R3m InGaZnO$_{4}$ with 11.1% of the In atoms replaced by Nb (1.4×10²¹ cm⁻³), crystal with separate Ga and Zn layers, neutral dopants in a periodic supercell, undoped r2SCAN lattice parameters, C$_{s}$ site symmetry, without SOC by LAK on r²SCAN geometries (remark: the same calculation in HSE06 missed its lab check; another form is close in energy, and other methods may prefer it) → electron optical mass parallel to c for the rigid-band host at equal carrier concentration 0.518 m0, optical effective mass perpendicular to the c axis (undoped host, rigid bands, same electron concentration) 0.444 m0
InGaZnO$_{4}$:Ti (R3m) at a doping concentration of 7.7×10²⁰ cm⁻³ (6.25% of In replaced), layered Ga/Zn ordering, periodically repeated neutral impurities, r2SCAN lattice of the pure host crystal, spin-orbit coupling not included by TASK on r²SCAN geometries (remark: the same calculation in HSE06 missed its lab check; dopant states pin the Fermi level, so the carrier count is an estimate) → electron optical mass parallel to c for the rigid-band host at equal carrier concentration 0.383 m0, optical effective mass perpendicular to the c axis (undoped host, rigid bands, same electron concentration) 0.372 m0
4H-SiC (P63mc) doped with nitrogen to 1.3×10²¹ cm⁻³ (2.78% of the carbon sites), dopants: neutral and periodic, site: hexagonal, neighbors: 4 Si, lattice: undoped r2SCAN, site symmetry: 3m, SOC: off by LAK on r²SCAN geometries (remark: the same calculation in HSE06 missed its lab check; another form is close in energy, and other methods may prefer it) → electron optical mass parallel to c for the rigid-band host at equal carrier concentration 0.707 m0, optical effective mass perpendicular to the c axis (undoped host, rigid bands, same electron concentration) 0.387 m0
Si3Ge (P-4m2) with Bi on 6.25% of the Ge sites (7.5×10²⁰ cm⁻³), ordered alloy, periodic array of neutral dopants, at the undoped r2SCAN lattice, no spin-orbit coupling by LAK on r²SCAN geometries (remark: the same calculation in HSE06 missed its lab check) → electron optical mass parallel to c for the rigid-band host at equal carrier concentration 0.439 m0, optical effective mass perpendicular to the c axis (undoped host, rigid bands, same electron concentration) 0.465 m0